HSE06@PBE run on HfO₆SnSr₂ [I4/m, #87], under biaxial strain of +3% in the (001) plane, other dimensions fixed finished: computed smallest direct gap = 5.331 eV
GGA-PBEsol run on InGaSe2 [P4/mmm] finished: lowest optical phonon at the zone centre (negative if imaginary) = 51.01 cm⁻¹